NbCrN [P4/nmm], +1.5% shear strain between [100] and [001]
functional: r2SCAN
electronic density of states near the Fermi level (within about 0.2 eV): 0.364 states/eV per atom
strain energy: 1.030 meV atom⁻¹
shear stress: 1.968 GPa

InGa3P3As [Amm2], +1% uniaxial strain along [001], other dimensions held
functional: r2SCAN
frequency of the lowest Γ-point optical mode (negative values denote imaginary frequencies): 62.05 1/cm

ordered Zr$_{0.5}$Hf$_{0.5}$S$_{1.5}$Te$_{0.5}$ [P3m1], -0.5% biaxial strain in the (0001) plane
functional: HSE06
calculated band-gap energy: 0.0 eV

YSc$_2$N [R$\bar{3}$m]
functional: PBEsol
calculated band-gap energy: 0.0 eV

ordered Ba$_{0.5}$Sr$_{0.5}$CuP [P$\bar{3}$m1]
functional: PBEsol
atomic volume: 21 A^3/atom

ZrTiRh [P4/nmm]
functional: BLYP
atomic volume: 18 A^3/atom

PtAg$_3$ [Pm$\bar{3}$m], +3% uniaxial strain along [111]
functional: PET-OMAD-S (machine-learned potential)
strain energy: 7.094 meV atom⁻¹
longitudinal stress in uniaxial tension (+) or compression (−): 4.787 GPa

B$_5$N$_2$P$_2$As [I$\bar{4}$m2]
functional: HSE06
calculated band-gap energy: 1.1 eV

LiBeP [P4/nmm], -0.75% uniaxial strain along [001]
functional: LDA (VWN)
m$_h$* (harmonic average over directions): 0.354 mₑ

MnZn$_6$CoN$_2$ [I4/mmm]
functional: PET-OMat-S (machine-learned potential)
arithmetic mean of the Voigt and Reuss shear moduli: 22.12 GPa
aggregate Young's modulus Y (VRH): 60.81 GPa
highest Γ-point phonon frequency of the simulation cell: 630.6 1/cm
ν$_H$: 0.375

TaPt [Cmcm], +3% biaxial strain in the (010) plane
functional: LDA
remark: without LO-TO splitting
top zone-centre optical mode: 177 1/cm

Sn$_6$SiO$_8$ [F$\bar{4}$3m], at 7.5 GPa
functional: HISS
remark: without LO-TO splitting
top zone-centre optical mode: 939 1/cm

CdNi2Ga [P4/mmm]
functional: HSE06
electronic density of states near the Fermi level (within about 0.2 eV): 0.398 states/eV per atom
Fermi velocity averaged over the Fermi surface: 6.954 10⁵ m/s
arithmetic mean of the Voigt and Reuss shear moduli: 45.20 GPa
aggregate Young's modulus Y (VRH): 122.0 GPa
second-order elastic constant C$_{11}$: 164.5 GPa
second-order elastic constant C$_{12}$: 127.1 GPa

InN [P-6m2]
functional: RPA@PBEsol
remark: doubtful: it includes the strain energy of another functional's geometry
E$_{form}$: 0.6 eV per atom
experiment: InN (wurtzite, P63mc): formation enthalpy -19.3 kJ/mol

SrLi$_2$GeS$_2$Se$_2$ [C2]
functional: r2SCAN
electron effective mass m*: 0.42 mₑ

NaY$_2$AgSe$_4$ [P2/m]
functional: PBEsol
B$_0$: 54 GPa

Cd$_6$Si$_2$N [Fm$\bar{3}$m]
functional: PET-OMAD-S (machine-learned potential)
arithmetic mean of the Voigt and Reuss shear moduli: 14.26 GPa
aggregate Young's modulus Y (VRH): 40.31 GPa
second-order elastic constant C$_{11}$: 104.0 GPa
second-order elastic constant C$_{12}$: 63.94 GPa
second-order elastic constant C$_{44}$: 11.33 GPa
ν$_H$: 0.413

vanadyl arsenate [P4/nmm]
functional: r²SCAN+D3(BJ)
remark: doubtful: two programs disagree under rVV10
frequency of the lowest Γ-point optical mode (negative values denote imaginary frequencies): -85.03 1/cm

SrAgPO$_4$ [I$\bar{4}$]
functional: PBE0
calculated band-gap energy: 4.7 eV

Na$_2$YSbTe$_4$ [P2/m]
functional: r2SCAN
low-frequency dielectric constant: 37

SrMg$_5$N$_2$Sb$_2$ [I4/mmm]
functional: SCAN
m$_h$* (harmonic average over directions): 0.144 mₑ

ordered Cs$_{0.25}$K$_{0.25}$Rb$_{0.5}$MgSb [I4mm]
functional: r2SCAN
frequency of the lowest Γ-point optical mode (negative values denote imaginary frequencies): 56.83 1/cm
mean electronic dielectric constant ε$_∞$: 6.608
orientationally averaged refractive index in the long-wavelength limit: 2.571

TiWCu2Ge4 [P4mm]
functional: PET-OMat-S (machine-learned potential)
E$_{form}$: -0.1 eV per atom

Li2Ba2ZrS5 [C2/m]
functional: r2SCAN
electron effective mass m*: 0.58 mₑ